With r²SCAN, we obtain for CaCu₃O₄ in Pm3̄n a root-mean-square displacement of Ca along one axis at 298 K of 0.068 Å, a root-mean-square displacement of Cu along one axis at 298 K of 0.067 Å and a root-mean-square displacement of O along one axis at 298 K of 0.074 Å.
With r²SCAN+rVV10, we obtain for H3O2 in C2/c a root-mean-square displacement of H along one axis at 298 K of 0.222 Å and a root-mean-square displacement of O along one axis at 298 K of 0.199 Å.
Calculations on Sr₂Mg₂P₃ in C2/m with r²SCAN yield a root-mean-square displacement of Sr along one axis at 298 K of 0.094 Å, a root-mean-square displacement of Mg along one axis at 298 K of 0.094 Å and a root-mean-square displacement of P along one axis at 298 K of 0.089 Å.
With r²SCAN, we obtain for pre-perovskite PTO in I4/m a root-mean-square displacement of Pb along one axis at 298 K of 0.104 Å, a root-mean-square displacement of Ti along one axis at 298 K of 0.069 Å and a root-mean-square displacement of O along one axis at 298 K of 0.093 Å.
Calculations on Na₄HgAs₂ in R3̄m with r²SCAN+rVV10 yield a root-mean-square displacement of Na along one axis at 298 K of 0.163 Å, a root-mean-square displacement of Hg along one axis at 298 K of 0.144 Å and a root-mean-square displacement of As along one axis at 298 K of 0.130 Å.
Calculations on MgNi₂F₆ in P3̄1m with r²SCAN+U yield a root-mean-square displacement of Mg along one axis at 298 K of 0.076 Å, a root-mean-square displacement of Ni along one axis at 298 K of 0.074 Å and a root-mean-square displacement of F along one axis at 298 K of 0.090 Å.
With r²SCAN, we obtain for Cu₂AlSe₂S in Cc a root-mean-square displacement of Cu along one axis at 298 K of 0.118 Å, a root-mean-square displacement of Al along one axis at 298 K of 0.099 Å, a root-mean-square displacement of Se along one axis at 298 K of 0.099 Å and a root-mean-square displacement of S along one axis at 298 K of 0.095 Å.
Calculations on HoNi₄P₂ in P4₂/mnm with r²SCAN yield a root-mean-square displacement of Ho along one axis at 298 K of 0.063 Å, a root-mean-square displacement of Ni along one axis at 298 K of 0.073 Å and a root-mean-square displacement of P along one axis at 298 K of 0.066 Å.
With r²SCAN+U, we obtain for MnFeTi₂O₆ in P1 a root-mean-square displacement of Mn along one axis at 298 K of 0.078 Å, a root-mean-square displacement of Fe along one axis at 298 K of 0.075 Å, a root-mean-square displacement of Ti along one axis at 298 K of 0.066 Å and a root-mean-square displacement of O along one axis at 298 K of 0.076 Å.
Calculations on Bi₂Ta₃S₆ in P6₃/mcm with r²SCAN yield a root-mean-square displacement of Bi along one axis at 298 K of 0.112 Å, a root-mean-square displacement of Ta along one axis at 298 K of 0.068 Å and a root-mean-square displacement of S along one axis at 298 K of 0.076 Å.
Calculations on Cd₃BeS₄ in P4̄3m with r²SCAN yield a root-mean-square displacement of Cd along one axis at 298 K of 0.119 Å, a root-mean-square displacement of Be along one axis at 298 K of 0.109 Å and a root-mean-square displacement of S along one axis at 298 K of 0.102 Å.
With r²SCAN, we obtain for SrPdZn in Pnma a root-mean-square displacement of Sr along one axis at 298 K of 0.105 Å, a root-mean-square displacement of Pd along one axis at 298 K of 0.113 Å and a root-mean-square displacement of Zn along one axis at 298 K of 0.113 Å.
With r²SCAN+rVV10, we obtain for Sr₃B₂Se₆ in C2/c a root-mean-square displacement of Sr along one axis at 298 K of 0.113 Å, a root-mean-square displacement of B along one axis at 298 K of 0.108 Å and a root-mean-square displacement of Se along one axis at 298 K of 0.112 Å.
With r²SCAN+U, we obtain for Mg2MnO4 in Cmmm a root-mean-square displacement of Mg along one axis at 298 K of 0.071 Å, a root-mean-square displacement of Mn along one axis at 298 K of 0.053 Å and a root-mean-square displacement of O along one axis at 298 K of 0.065 Å.
Calculations on YCu2O4 in I41/a with r²SCAN yield a root-mean-square displacement of Y along one axis at 298 K of 0.064 Å, a root-mean-square displacement of Cu along one axis at 298 K of 0.065 Å and a root-mean-square displacement of O along one axis at 298 K of 0.074 Å.
Calculations on hexagonal Mn₅Si₃ in P6₃/mcm with r²SCAN yield a root-mean-square displacement of Mn along one axis at 298 K of 0.070 Å and a root-mean-square displacement of Si along one axis at 298 K of 0.070 Å.
Calculations on ZnPdO₃ in R3̄ with r²SCAN yield a root-mean-square displacement of Zn along one axis at 298 K of 0.081 Å, a root-mean-square displacement of Pd along one axis at 298 K of 0.059 Å and a root-mean-square displacement of O along one axis at 298 K of 0.077 Å.
With r²SCAN, we obtain for Mg₃Ta₆O₁₁ in P3̄m1 a root-mean-square displacement of Mg along one axis at 298 K of 0.068 Å, a root-mean-square displacement of Ta along one axis at 298 K of 0.048 Å and a root-mean-square displacement of O along one axis at 298 K of 0.067 Å.
Calculations on Co₂MnSe₄ in C2/m with r²SCAN yield a root-mean-square displacement of Co along one axis at 298 K of 0.078 Å, a root-mean-square displacement of Mn along one axis at 298 K of 0.098 Å and a root-mean-square displacement of Se along one axis at 298 K of 0.084 Å.
Calculations on Sr₂ZnAs₂ in Ibam with r²SCAN+rVV10 yield a root-mean-square displacement of Sr along one axis at 298 K of 0.105 Å, a root-mean-square displacement of Zn along one axis at 298 K of 0.103 Å and a root-mean-square displacement of As along one axis at 298 K of 0.097 Å.
With r²SCAN+rVV10, we obtain for Ba₃GeS₅ in Pnma a root-mean-square displacement of Ba along one axis at 298 K of 0.111 Å, a root-mean-square displacement of Ge along one axis at 298 K of 0.091 Å and a root-mean-square displacement of S along one axis at 298 K of 0.117 Å.
Calculations on ZnIrSbO₆ in P4₂nm with r²SCAN yield a root-mean-square displacement of Zn along one axis at 298 K of 0.071 Å, a root-mean-square displacement of Ir along one axis at 298 K of 0.047 Å, a root-mean-square displacement of Sb along one axis at 298 K of 0.052 Å and a root-mean-square displacement of O along one axis at 298 K of 0.073 Å.
Calculations on La₃In₅S₁₂ in Ia3̄d with r²SCAN+rVV10 yield a root-mean-square displacement of La along one axis at 298 K of 0.099 Å, a root-mean-square displacement of In along one axis at 298 K of 0.103 Å and a root-mean-square displacement of S along one axis at 298 K of 0.101 Å.
Calculations on TaNiP in Pnma with r²SCAN yield a root-mean-square displacement of Ta along one axis at 298 K of 0.056 Å, a root-mean-square displacement of Ni along one axis at 298 K of 0.070 Å and a root-mean-square displacement of P along one axis at 298 K of 0.061 Å.
With r²SCAN+U, we obtain for BaFe2(PO4)2 in P1 a root-mean-square displacement of Ba along one axis at 298 K of 0.099 Å, a root-mean-square displacement of Fe along one axis at 298 K of 0.083 Å, a root-mean-square displacement of P along one axis at 298 K of 0.071 Å and a root-mean-square displacement of O along one axis at 298 K of 0.092 Å.
With r²SCAN+rVV10, we obtain for CuIn5Te8 in P-42m a root-mean-square displacement of Cu along one axis at 298 K of 0.156 Å, a root-mean-square displacement of In along one axis at 298 K of 0.129 Å and a root-mean-square displacement of Te along one axis at 298 K of 0.127 Å.
With r²SCAN, we obtain for cobalt thiogallate in I4̄2m a root-mean-square displacement of Co along one axis at 298 K of 0.095 Å, a root-mean-square displacement of Ga along one axis at 298 K of 0.092 Å and a root-mean-square displacement of S along one axis at 298 K of 0.094 Å.
Calculations on KNaS2O7 in P-1 with r²SCAN yield a root-mean-square displacement of K along one axis at 298 K of 0.163 Å, a root-mean-square displacement of Na along one axis at 298 K of 0.162 Å, a root-mean-square displacement of S along one axis at 298 K of 0.121 Å and a root-mean-square displacement of O along one axis at 298 K of 0.153 Å.
Calculations on CuAlCr₄S₈ in F4̄3m with r²SCAN yield a root-mean-square displacement of Cu along one axis at 298 K of 0.096 Å, a root-mean-square displacement of Al along one axis at 298 K of 0.078 Å, a root-mean-square displacement of Cr along one axis at 298 K of 0.073 Å and a root-mean-square displacement of S along one axis at 298 K of 0.077 Å.
Calculations on Na₃AlP₂ in Ibam with r²SCAN yield a root-mean-square displacement of Na along one axis at 298 K of 0.167 Å, a root-mean-square displacement of Al along one axis at 298 K of 0.100 Å and a root-mean-square displacement of P along one axis at 298 K of 0.107 Å.
With r²SCAN+U, we obtain for ScWF6 in R-3 a root-mean-square displacement of Sc along one axis at 298 K of 0.088 Å, a root-mean-square displacement of W along one axis at 298 K of 0.083 Å and a root-mean-square displacement of F along one axis at 298 K of 0.132 Å.
Calculations on MgPd₃O₆ in Cmmm with r²SCAN yield a root-mean-square displacement of Mg along one axis at 298 K of 0.095 Å, a root-mean-square displacement of Pd along one axis at 298 K of 0.054 Å and a root-mean-square displacement of O along one axis at 298 K of 0.070 Å.